DFT results

Q: What does LAK ΔSCF on r²SCAN geometries give for a Zn atom (neighbours O at 1.80, 1.89 and 2.10 Å; nearest metal Ga at 2.63 Å; 2.49 Å from the defect) at an O vacancy (charge +2; the missing O was bonded to 2 Ga and 2 Zn; nearest metals Zn at 1.8 Å, Zn at 2.5 Å, Ga at 2.5 Å, Ga at 2.6 Å and Zn at 3.5 Å) in low-density a-InGaZnO₄ model with ρ = 5.24 g·cm⁻³ (remark: not checked against measurements; a learned potential made the glass; includes a lasting rearrangement of the glass; without the cell's charged background, about 0.2 eV higher per unit of positive charge)?
A: The Zn 2p core-level binding energy shift relative to the Zn average in the defect-free film is 0.92 eV.

Q: What does optB88-vdW//rev-vdW-DF2 give for cyclo[C(C(C)(CH₂))CCHC(CH₃)(O)CHCH]* + O* → cyclo[C(C(C)(CH₂))CCC(CH₃)(O)CHCH]* + OH* on Ru(101̄1) (remark: not checked against measurements)?
A: The Δ_rE for separately adsorbed species is 0.49 eV.

Task: estimate the r²SCAN+rVV10 result for Lu/Nb co-doped tetragonal HfO₂ (P42/nmc) with 12.5% Lu and 12.5% Nb on the cation sites (stress-free, one quasi-random Hf24Lu4Nb4O64 cell) (remark: not checked against measurements).
Answer: min(a_pc, b_pc, c_pc) 5.067 Å, middle pseudocubic lattice parameter 5.082 Å and largest pseudocubic lattice parameter 5.167 Å

Task: estimate the rev-vdW-DF2 on r²SCAN+rVV10 geometries result for one triplet O2 molecule in p-OSG (SiCOH) with 2 CH3 per 3 Si (cell composition Si₂₇C₁₈O₄₅H₅₄) (remark: not checked against measurements; the glass is a bond-switching model; the search can miss sites where the gas takes an electron or reacts; in some cells the top is approximate, as no saddle converged, or a lower path may be missing).
Answer: median percolation barrier for permeation through 5 glass cells, each measured from the free gas -0.12 eV and diffusion energy barrier ΔE_diff (top of the easiest pathway through the glass, with the lowest-energy site as zero), median value for 5 cells 0.07 eV

Task: estimate the r²SCAN result for near-interface H interstitial in the m-HfO₂(001)/a-SiO₂ stack (3.2 Å into the amorphous SiO2 from interface 2, bonded to 1 O at charge +1, bonded to 1 Si at charge -1) (remark: one site in one model; shallow levels aren't counted; its depth differs with its charge).
Answer: preferred charge state with E_F at the top of the valence band of monoclinic HfO₂ 1 e and stable q for E_F = CBM of monoclinic HfO₂ -1 e

Q: What does ωB97M-V/SMD//B3LYP-D4 with 12 explicit outer waters plus a DLPNO-CCSD(T) correction found without them give for the ligand exchange [Sn(H₂O)₅]²⁺ + C₆H₄N₃⁻ ⇄ [Sn(C₆H₅N₃)(OH)(H₂O)₂]⁺ + 2 H₂O in aqueous medium (ligand, in any protonation state: benzotriazole) (remark: the same calculation in ωB97M-V/SMD missed its lab check; the method's mean absolute error on like measurements is 2.3 log units)?
A: The log K for binding at 25 °C is 3.9.

Q: What does LAK on r²SCAN geometries give for a Ga atom (bonded to 4 O and 1 H; to 4 O without the defect; 1.74 Å from the defect) at interstitial H (charge -1; as H on metal; nearest metals Zn at 1.7 Å, Ga at 1.7 Å, Zn at 2.3 Å, Zn at 2.7 Å and Ga at 3.1 Å) in non-crystalline In–Ga–Zn oxide with [In]:[Ga]:[Zn] = 4:1:1 (remark: such values missed their lab check; a learned potential made the glass; usually not the lowest form at this charge; the sign means little, as η is near 1)?
A: The ⁷¹Ga quadrupole coupling constant (C_Q) is -7.2 MHz.

Task: estimate the r²SCAN ΔSCF on r²SCAN+rVV10 geometries result for a C atom (in CH3; bonded to 3 H, and to Hf of the surface) of reacted InMe3 (split into C2H6In (on F) and CH3 (on Hf)) on fluorinated monoclinic HfO2(-111), with 18.3 F per nm² (coverage 0.76 per nm²) (remark: not checked against measurements; the surface is metastable, as it has a lower form; other products may be lower).
Answer: C 1s binding energy shift with respect to C bound to 3 H and one In in gaseous trimethylindium 0.77 eV, initial-state part of the C 1s shift (relative to C bonded to 3 H and In in gaseous InMe3) 1.55 eV and final-state (screening) part of the C 1s shift (relative to C bonded to 3 H and In in gaseous InMe3) -0.78 eV

Q: What does r²SCAN give for Mg interstitial at the 30° Shockley partial dislocation in Si (Fd3̄m) (Burgers vector 1/6⟨112⟩, line along ⟨110⟩, glide plane (111), core structure: glide set, with its core atoms paired along the line, one defect per 15.4 Å of line)?
A: The distance between Mg and its closest neighboring atom at the core, charge +1 is 2.74 Å, the Löwdin charge on Mg at the dislocation core in charge state +1 is 1.37 e, the Hirshfeld magnetic moment of Mg at the dislocation core in charge state +1 is 0.15 μ_B, the distance r from the core center, most stable site, charge state +1 is 1.0 Å and the ΔV/V (Voronoi) of its most favorable site in the clean core (q = +1) is 3.1 %.

Q: What does HSE06 on r²SCAN+rVV10 geometries give for an unsupported (110) nanosheet comprising 5 cationic layers of c-ZrO₂ (Fm-3m) (bare, held to its symmetry) (remark: not checked against measurements; keeps its phase only while its symmetry is held)?
A: The surface formation energy (mean of both faces) is 1.52 J m-2, the total energy relative to the bulk m-phase (P21/c) is 863.8 meV per cation and the magnitude of the vacuum-level offset between the two faces is 0.00 eV.

Task: estimate the r²SCAN result for the F-terminated Ge dangling bond (Ge2O≡Ge-F) near the Al₂O₃/Ge(001) interface (0.8 Å into the Ge from interface 1, the upper (001) face of Ge against Al2O3) (remark: one site in one model; the site was built around H, so may be tight; a lower structure may be missing; the passivant also bonds to other atoms; not checked against measurements).
Answer: binding energy with respect to atomic F (positive = exothermic binding), q = 0 → 0 5.11 eV, binding energy relative to an isolated F atom with the Fermi level at the Ge valence band maximum (positive = bound) 5.01 eV, fluorine binding energy referenced to the free atom for a Fermi level in the middle of the germanium band gap (positive when bound) 4.88 eV and energy gained on binding a free fluorine atom when the Fermi level lies at the conduction band minimum of germanium 4.75 eV

Q: What does r²SCAN on r²SCAN+rVV10 geometries give for the reaction B-O + NH3 → B-NH2 + H-O of one molecule with one B-O bond in borophosphosilicate glass (Si₂₈B₆P₄O₇₅, B:P:Si = 3:2:14) (at one 1.35 Å bond picked as typical, with the attacked B bonded to 3 O, and the leaving O to 1 B and 1 Si at an angle of 149° to the bond) (remark: the same calculation in r2SCAN+rVV10 missed its lab check on reaction energies; the glass is a bond-switching model)?
A: The ΔE_rxn (vs. free molecule + empty glass, negative = favourable) is 0.39 eV.

Q: What does rev-vdW-DF2 give for CHCCHCHC adsorbate on the aluminum-terminated (001) face of θ-CuAl₂?
A: The nearest surface Al distance from adsorbate C is 1.96 Å, the longest carbon-carbon bond length in the adsorbate is 1.43 Å and the longest C-H bond length in the adsorbate is 1.11 Å.

Q: What does r²SCAN give for an O atom (bonded to 2 In and 1 Ga; 1.62 Å from the defect) at interstitial H (charge -1; as a hydroxyl; nearest metals Ga at 2.4 Å, In at 2.7 Å, In at 2.8 Å, In at 2.8 Å and In at 3.2 Å) in a-In-Ga-O (cation ratio In:Ga = 2:1) (remark: such values missed their lab check; a learned potential made the glass; it may ionize in a larger cell; metals trap two of the electrons, and in HSE06 such forms are almost never as stable as charge +1)?
A: The ¹⁷O quadrupole coupling constant (C_Q) is 2.23 MHz and the asymmetry parameter of the nuclear quadrupole interaction is 0.89.

Task: estimate the transition-state theory on rev-vdW-DF2//r²SCAN+rVV10 result for the reaction H2O(g) → OH* + H* (dissociative adsorption; OH goes to the In atom and H to the P atom) at two top atoms that surface each other across a trough (bare In and bare P) on pristine InP(110) (1.47 nm² cell) (remark: r2SCAN+rVV10 missed its lab check on barriers).
Answer: log_10 r for barrier crossing from the gas phase (r in s⁻¹ per unoccupied site, p = 1 Torr, T = 400 °C) 3.4, log_10 r for barrier crossing from the gas phase (r in s⁻¹ per unoccupied site, p = 1 Torr, T = 550 °C) 3.3, log_10 r for barrier crossing from the gas phase (r in s⁻¹ per unoccupied site, p = 1 Torr, T = 700 °C) 3.3, log10(k/s⁻¹) from the adsorbed state at 400 °C 7.9, log10(k/s⁻¹) from the adsorbed state at 550 °C 8.8 and log10(k/s⁻¹) from the adsorbed state at 700 °C 9.5

Task: estimate the B3LYP-D4/C-PCM result for the SiF₃–CH(SiH₃)₂ molecule in water (before any attack on the bond shown by the dash).
Answer: Si-C bond distance (bond to the leaving group) 1.813 Å

Q: What does harmonic transition-state theory on r²SCAN+rVV10//rev-vdW-DF2 give for the elementary step Mo(CH₂CHCH₂)(CH₂CHCH)* + * → Mo(CH₂CHCH₂)* + CH₂CHCH* on Mo(110) (remark: the same calculation in rev-vdW-DF2 missed its lab check on barriers; the barrier may be too low, as DFT didn't follow the whole path)?
A: The log10(k_f/s⁻¹) at 200 °C is 3.2, the log10(k_f/s⁻¹) at 300 °C is 4.9, the log10(k_f/s⁻¹) at 400 °C is 6.1 and the common logarithm of the rate constant of the back reaction in s⁻¹ per site, at 300 °C and unit coverages is 4.8.

Q: What does r²SCAN+rVV10 give for a metal-ferroelectric-metal stack of (001)-oriented P4mm BaTiO₃ and V(001) electrodes at zero bias (16 cation planes thick, ending in TiO2 below and BaO above, bcc V strained to fit the film, abrupt single-domain model, polarized away from the top interface, reached by spontaneous reversal from the opposite polarity) (remark: the same calculation in HSE06 missed its lab check; the electrode is strained by up to 5.9%; carriers spilled into the film in r2SCAN+rVV10, so barriers and fields reflect a pinned band edge, not the interface)?
A: The electron barrier height for polarization directed away from the interface is -0.43 eV, the conduction-band offset from the electrode Fermi level (P toward the interface) is -0.03 eV, the hole injection barrier at the electrode from which the polarization points away is 2.66 eV and the Schottky barrier for holes Φ_Bp (P toward the contact) is 2.25 eV.

Q: What does HSE give for vacancy-compensated Cd-doped ZrO₂ (monoclinic, P21/c) with 9.38% Cd on cation sites and 4.69% vacancies on O sites (stress-free, one quasi-random Zr29Cd3O61 cell) (remark: not checked against measurements)?
A: The mean high-frequency relative permittivity is 4.41.

Q: What does HSE give for HfRhGe (Pnma) (r2SCAN structure, axes b < a < c)?
A: The product of bulk resistivity and electron mean free path for current along a, with constant mean free path is 22.3 ×10⁻¹⁶ Ω m², the resistivity–mean free path product for transport along b, constant-λ approximation is 15.6 ×10⁻¹⁶ Ω m², the ρλ along the c axis at constant λ is 14.3 ×10⁻¹⁶ Ω m² and the ratio λ/⟨σ⟩ of mean free path to direction-averaged conductivity (constant λ) is 16.8 ×10⁻¹⁶ Ω m².

Task: estimate the r²SCAN+rVV10 + transition-state theory with a kT/h prefactor result for a Si dangling bond (backed by two C and one N) near the interface of nitrided SiO2 on 4H-SiC(11-20) (0.6 Å into the 4H-SiC from interface 2, total charge 0, reaction: Si-H + H2O → Si-OH + H2) (remark: one path at one site in one model; an end point may not be fully relaxed; not checked against measurements).
Answer: order of magnitude, log10(k/s⁻¹), of the forward rate with zero-point vibrational energy correction at 125 °C 8.4, order of magnitude, log10(k/s⁻¹), of the forward rate with zero-point vibrational energy correction at 400 °C 10.5, zero-point-corrected log10 of the reverse reaction rate in s⁻¹ at 125 °C -19.5 and zero-point-corrected log10 of the reverse reaction rate in s⁻¹ at 400 °C -6.1

Q: What does PBE0-D3(BJ)//ωB97X-D3(BJ) give for gaseous SnMeI (name: iodo(methyl)tin) (remark: not checked against measurements; probably a little low, as the bonds to iodine come out too short)?
A: The electron affinity at the fixed neutral geometry is 1.20 eV and the E(neutral) − E(anion) at the anion's equilibrium geometry is 1.41 eV.

Task: estimate the HSE result for CaGaGe (P6₃/mmc) (r2SCAN structure).
Answer: Fermi velocity averaged over the Fermi surface 5.24 ×10⁵ m/s

Task: estimate the LDA on r²SCAN+rVV10 geometries result for a substrate-free brookite-type TiO₂ film ((001) orientation, 6 cation layers) (indexed on a 9.2 × 5.4 × 5.1 Å cell, in-plane lattice relaxed, with areas as cut, bare) (remark: not checked against measurements).
Answer: surface formation energy (mean of both faces) 1.34 J m-2 and magnitude of the vacuum-level offset between the two faces 0.00 eV

Task: estimate the HISS result for an O vacancy with added NH near the interface of amorphous Al2O3 on bixbyite In2O3(001) (0.1 Å into the amorphous Al2O3 from interface 1) (remark: one site in one model; the same calculation in HSE06 missed its lab check).
Answer: E_V-referenced ε(+2/+1) of bixbyite In₂O₃ 0.87 eV and E_V-referenced ε(+1/0) of bixbyite In₂O₃ 1.76 eV

Task: estimate the GGA-PBEsol result for tetragonal Hf₀.₅Zr₀.₅O₂ (P42/nmc) with cation sites 6.25% occupied by W and 3.12% vacant as charge compensation (stress-free, one quasi-random Zr15Hf14W2O64 cell) (remark: the same calculation in r2SCAN+rVV10 missed its lab check; the tetragonal cell is distorted, and is tetragonal only on average).
Answer: ΔE relative to the polar Pca2_1 phase 16.2 meV per formula unit

Q: What does HSE give for the point defect Cu_Si in 4H-SiC (P6₃mc) (in its lowest form at each charge) (remark: not checked against measurements)?
A: The lowest eigenvalue of the elastic dipole tensor in charge state -2, with the Fermi level at the VBM (positive for lattice expansion) is 0.1 eV, the median eigenvalue of P_ij for q = -2 and E_F = E_v (positive = lattice expansion) is 6.3 eV and the P_1 in the -2 charge state for E_F = E_v (elastic dipole principal values ordered P_1 ≥ P_2 ≥ P_3, positive for dilatation of the crystal) is 14.6 eV.

Q: What does CCSD(T)//ωB97X-D3(BJ) give for the homogeneous gas reaction RuCl₂(CO)₃ + H → RuCl(CO)₃ + HCl (abstraction by H) (remark: the same calculation in ωB97M-V missed its lab check on transition metals' reaction enthalpies)?
A: The molar reaction enthalpy Δ_rH at T = 298 K is -137.1 kJ mol⁻¹.

Q: What does HISS give for near-interfacial V_O defect with one N atom added, a-SiO₂ on a-InGaZnO₄ (2.2 Å into the amorphous InGaZnO4 from interface 1) (remark: one site in one model; a metastable level in HSE06; the glass itself may hold the carrier; includes a wider rearrangement of the stack; the same calculation in HSE06 missed its lab check)?
A: The thermodynamic transition level ε(+2/+1) relative to the valence band maximum of amorphous InGaZnO₄ is 3.07 eV.

Q: What does DFT-LDA give for wurtzite AlN with Zr on 6.25% of the cation sites and compensating vacancies on 2.08% of the cation sites (stress-free, one quasi-random Al44Zr3N48 cell)?
A: The ε_11^S (static, ⊥ c) is 8.69 and the ε_33^S (static) is 12.25.

Task: estimate the r²SCAN-D4/SMD//B3LYP-D4 result for aqueous Ge–Si hydrolysis (cluster: Ge(SiH₃)(OH)₂-SiH₃, model for: SiGe, reagent: H2O, assisting species: NH₃) (3 further explicit waters, etchant at 1 mol/L, an alternative to the lowest path found, direct path with no adduct) (remark: this method missed its lab check; ωB97M-V's barriers for Ge and SiGe are far above those from measured etch rates).
Answer: Gibbs free energy barrier at 25 °C (largest rise from the reactants or any preceding minimum) 100.5 kJ mol⁻¹

Task: estimate the rev-vdW-DF2 on r²SCAN+rVV10 geometries result for the reaction Si-C + H2 → Si-H + H-C of one molecule with one Si-C bond in hydrogenated amorphous silicon carbonitride (SiCN:H) with 39% H (modelled as Si36N22C28H54) (at one 1.95 Å bond picked for a low transition state, with the attacked Si bonded to 2 N and 2 C, and the leaving C to 1 H and 3 Si at angles of 85°, 108° and 122° to the bond) (remark: not checked against measurements; the glass is a bond-switching model).
Answer: energy of the molecular precursor state relative to the gas-phase molecule plus the empty glass -0.15 eV